RPBE ΔSCF on r2SCAN+rVV10 geometries run on bare (010) surface of NiSi (space group Pnma, b < a and b < c), C atom (in C4H10Al; bonded to 3 H and C; one of 2 alike) of reacted AlEt3 (split into C4H10Al (on Ni) and C2H5 (on Si)), coverage 0.89 × 10¹⁴ cm⁻² (remark: not checked against measurements; the thin slab distorts; the surface is metastable, as it has a lower form; other products may be lower) finished: core-level C 1s binding-energy shift (relative to C bonded to 3 H and C in gaseous AlEt3, after adding the adsorbate-free surface's work function) = -1.22 eV
ωB97M-V//ωB97X-D3(BJ) run on gas-phase reaction In(SiCl3)Cl2⁻ → InCl2⁻ + SiCl3 (remark: not checked against measurements) finished: dissociation energy at 0 K = 1.67 eV
TASK on r2SCAN geometries run on Te-doped Si (Fd-3m, 3.12 at.% substitutional Te, 1.5×10²¹ cm⁻³), periodic neutral impurities, r2SCAN lattice of the undoped host, spin-orbit coupling neglected (remark: the same calculation in HSE06 missed its lab check) finished: rigid-band electron optical effective mass of the undoped host at equal carrier density = 0.363 m_0, unscreened plasma energy of the undoped host in the rigid-band approximation at the same electron concentration = 3.43 eV
r2SCAN + SOC run on Al3Zr4 (space group P6/mmm) (remark: not checked against measurements) finished: total Fermi surface area, summed over both spins = 17.7 Å⁻², average Fermi velocity = 5.45 ×10⁵ m/s, Fermi-level DOS per atom = 0.450 states/(eV atom)